1. H/Si(110) surface, H-covered everywhere but the reaction site, reaction SiH3* + H* → SiH2* + H2(g) (elimination from an adsorbed fragment; the group's H leaves with the other site's H) at two bonded surface atoms (Si-SiH3 and Si-H), surface cell area 1.25 nm²: RPBE//r²SCAN+rVV10 (remark: not checked against measurements) activation barrier 2.47 eV
2. amorphous Al₂O₃ with 7.2 OH/nm², reaction WF6 → WF5* + F*, 1.11 nm² surface unit cell: optB88-vdW//r²SCAN+rVV10 (remark: r2SCAN+rVV10 missed its lab check on barriers; a higher saddle may lie on the way; includes a surface proton's move; one patch of a glass that a learned potential made; other bonds change too; the saddle may be that of another motion; the slab has a lower form) activation barrier (from the adsorbed state) 0.36 eV
3. Ge(111) surface covered with adsorbed hydrogen, reaction SiCl4(g) + H* → SiCl3* + HCl(g) (exchange with a surface group; the two bonds swap partners) at a surface Ge atom, surface cell area 1.25 nm²: HSE06-D3(BJ)//r²SCAN+rVV10 with a ωB97M-V cluster correction (remark: not checked against measurements) activation barrier (from the adsorbed state) 2.55 eV, transition-state energy (relative to the separated reactants) 2.20 eV, reverse barrier (from the adsorbed products) 2.18 eV, overall barrier (largest rise from any state to a later one, desorption included) 2.55 eV
4. amorphous SiO₂ with 4.1 OH/nm², reaction O-H* + SiCl4 → O-SiCl3* + HCl (first ligand exchange), surface cell area 1.45 nm²: RPBE//r²SCAN+rVV10 (remark: r2SCAN+rVV10 missed its lab check on barriers; one patch of a glass that a learned potential made) activation barrier (from the adsorbed state) 1.16 eV, transition-state energy (relative to the separated reactants) 1.42 eV, reverse barrier (from the adsorbed products) 1.33 eV, overall barrier (largest rise from any state to a later one, desorption included) 1.42 eV
5. amorphous HfO₂ with 6.7 OH/nm², reaction Ta(NMe2)5 → Ta(NMe2)4* + NMe2* (with one of the surface's OH pulled off it and onto the Ta, so that the unit has no bond to the surface; Ta(NMe2)5 = pentakis(dimethylamido)tantalum), 1.19 nm² surface unit cell: HSE06-D3(BJ)//r²SCAN+rVV10 (remark: r2SCAN+rVV10 missed its lab check on barriers; a lower, reacted state exists; one patch of a glass that a learned potential made) activation barrier (from the adsorbed state) 0.96 eV
6. otherwise clean silicon (001)-(2×1) surface whose top atomic layer is germanium, reaction SnH2* → Sn* + H2(g) (elimination from an adsorbed fragment; the group's H leaves with one of its own H atoms) bridging the two atoms of one dimer (Ge and Ge), surface cell area 2.36 nm²: RPBE//r²SCAN+rVV10 (remark: not checked against measurements; the surface rearranged as it relaxed) activation barrier (from the start of the path) 0.78 eV, reverse barrier (from the adsorbed products) 0.97 eV
7. clean w-ZnO(101̄0), reaction MoO2Cl* → MoO2* + Cl* (further dissociation; following MoO2Cl2 → MoO2Cl* + Cl*; the grafted Mo is bonded to two O of the surface), surface cell area 1.34 nm²: RPBE//r²SCAN+rVV10 (remark: not checked against measurements) activation barrier 0.14 eV, reverse barrier 0.32 eV
8. amorphous Si3N4 with 4.3 NH2 and 4.3 NH per nm², carrying the product of N-H* + Ru(C6H6)(chd) → N-Ru(C6H6)(chd·H)*, reaction Ru(C6H6)(chd·H)* + H2 → RuH(C6H6)* + chd·H2, 1.16 nm² surface unit cell: r²SCAN+rVV10 (remark: not checked against measurements; a lower path may exist; a spin crossing wasn't calculated; its edge-sharing tetrahedra may be unusually reactive; one patch of a glass that a learned potential made; the precursor's own reaction is doubtful; the slab has a lower form) activation barrier (from the adsorbed state) 0.41 eV, transition-state energy (relative to the separated reactants) 0.29 eV
9. bare TiN(100), reaction Hhfac → hfac* + H* (by O-H scission, with the H going to the surface's N; Hhfac = hexafluoroacetylacetone (enol)), 1.16 nm² cell: r²SCAN+rVV10 (remark: this method missed its lab check on barriers) activation barrier (from the adsorbed state) 0.68 eV, transition-state energy (relative to the separated reactants) -2.66 eV